{"compound": "gas-phase formation of TiH3Cl and HCl from TiH2Cl2 and H2 by protonolysis", "method": "ωB97X-D3(BJ)", "reacting Ti-Cl bond length in reactant 1 [Å]": 2.16, "Mayer bond order of the reacting Ti-Cl bond in the first reactant": 1.14, "atomic charge of Ti in the first reactant from Hirshfeld population analysis [e]": 0.48, "reactive hydrogen–hydrogen bond length in the second reactant [Å]": 0.76, "Mayer bond order (MBO) of the second reactant's reacting H–H bond": 1.00}